Compound & Case & Functional & Remark & Energy change on moving the solute from a substitutional site in bulk RhAl to the most stable segregation site [eV] \\
\hline
Rh-site Ag at the [1-10] symmetric tilt Σ3 (111) grain boundary in CsCl-type RhAl & 0.61 nm² per solute atom & RPBE & not checked against measurements & -1.22 \\